DFT results

slab model of the monoclinic ZrO2 (-111) surface (P21/c, free-standing, 6 cation layers), bare slab, 1 Al substituting Zr plus 1 F substituting O per 44 Å², dopants in the outermost cation plane | r2SCAN+rVV10 (remark: not checked against measurements) | shortest interatomic distance between Al and F: 3.10 Å | mean change of the bond vectors well away from the dopants: 0.02 Å